First-principles data

When an In atom (bonded to 5 O; 3.96 Å from the defect) at an O vacancy (charge +2; the missing O was bonded to 1 Ga and 2 Zn; nearest metals Zn at 2.2 Å, Ga at 2.3 Å, Zn at 2.5 Å, Zn at 3.1 Å and Ga at 3.7 Å) in low-density a-InGaZnO4 model with ρ = 5.53 g·cm⁻³ is calculated with LAK on r2SCAN geometries (remark: such values missed their lab check, which had only other elements; a learned potential made the glass), the quadrupole coupling C_Q of ¹¹⁵In is -253 MHz.